Calculated properties

| compound | space group | theory | E$_{form}$ [eV/atom] |
|---|---|---|---|
| Ba$_{2}$YInS$_{5}$ | Cmc2$_{1}$ | r2SCAN+rVV10 | -2.05 |